formula; space group; expt.; theory; remark; formation energy [eV/atom]
Sn4Li9; P63/mmc, no. 194; -; DFT-r2SCAN; doubtful: it includes the strain energy of another functional's geometry; -0.40
AlGa2As3; P63mc, no. 186; -; DFT-PBE; -; -0.38
Zr3SiO8; Pmmm, no. 47; -; LAK; doubtful: it includes the strain energy of another functional's geometry; -3.12
Te2MoO9; P-3m1, no. 164; -; MS2; doubtful: it includes the strain energy of another functional's geometry; -1.16
γ-P3N5; -; P3N5 (phase not stated): formation enthalpy = -71.4 kcal/mol (relative to white phosphorus); PET-OMat-S (machine-learned potential); -; -0.27
Ni2CoHf2Si4; Imm2, no. 44; -; PET-OMat-S (machine-learned potential); -; -0.32
WAs2; P6222; -; DFT-PBEsol; -; 0.31
ordered CdS0.2Se0.4Te0.4; Imm2, no. 44; -; DFT-PBEsol; -; -0.37
ordered Ga0.6Al0.4P0.6Sb0.4; R3m, no. 160; -; DFT-PBEsol; -; -0.24
Sc5In2N7; R-3m; -; PET-OMat-S (machine-learned potential); -; -1.32
Re2V3B; P4132, no. 213; -; DFT-PBE; -; -0.16
alpha-Bi2Mg3; -; formation enthalpy = -155 kJ/mol (La2O3 type (D5_2), 298 K); LAK; -; -0.11
PbPd3Se4; Pmmm; -; DFT-PBEsol; doubtful: it includes the strain energy of another functional's geometry; -0.20
TiSiC2; P3m1, no. 156; -; DFT (LDA); doubtful: it includes the strain energy of another functional's geometry; -0.11
ordered Mg0.25Zn0.75O; Cc, no. 9; -; DFT (LDA); doubtful: it includes the strain energy of another functional's geometry; -2.00
ordered W0.5Mo0.5O3; P21/m, no. 11; -; DFT-r2SCAN; doubtful: it includes the strain energy of another functional's geometry; -2.12
ordered KCl0.5Br0.5; R-3m, no. 166; -; PBEsol+D3(BJ); -; -2.07
InGaAsBi; R3m, no. 160; -; DFT-PBEsol; -; -0.07
AlNa3CSe; Ima2, no. 46; -; MACE-MPA-0 (machine-learned potential); -; -0.16
ZrAlC2; P4/mmm; -; DFT-PBEsol; doubtful: it includes the strain energy of another functional's geometry; 0.00
Al4MoNb; F222, no. 22; -; SevenNet-l3i5 (machine-learned potential); -; -0.30
NbMo3Se8; P-6m2; -; PET-MAD-S 1.6 (machine-learned potential); doubtful: it includes the strain energy of another functional's geometry; -0.79
Co3Ti3GeSi2; P-62m, no. 189; -; SevenNet-0 (machine-learned potential); -; -0.78
Nb4AsP3; C2; -; DFT-PBE; -; -0.94